Calculated properties

1. H2Se adsorbed on Ru(0001), with a quarter layer of O in hcp hollows (2×2), coverage 0.99 per nm², intact: vdW-DF2 (remark: not checked against measurements; at best metastable, as a reacted form is lower in r2SCAN+rVV10) adsorbate binding energy Eb (more negative = stronger binding) -0.92 eV